Computed values

Ca₃Rh₄Si₄ (calcium rhodium silicide) in I4̄3m by r2SCAN meta-GGA -> ε″ (interband, 0.5 eV) 71, ε″ (interband, 0.75 eV) 63, ε″ (interband, 1 eV) 42, ε″ (interband, 1.25 eV) 21, ε″ (interband, 1.5 eV) 14, ε″ (interband, 2 eV) 10
Ba3Ga2HfO8 in P-3m1 by r²SCAN shifted to the HSE06 gap -> n_∞ 1.90, clamped-ion dielectric permittivity ε(∞) 3.61, refractive index at a wavelength of 589 nm 1.93, optical birefringence (λ → ∞) 0.067, birefringence at 589 nm 0.071, Abbe number (ν_d) 42
BaGa₄O₁₂Sb₂ in I4/m by r2SCAN meta-GGA -> electron band mass 0.33 m_e
SrCo₂In₉ intermetallic in P6/mmm by r2SCAN meta-GGA -> ρλ along the worst axis 41.6 ×10⁻¹⁶ Ω m²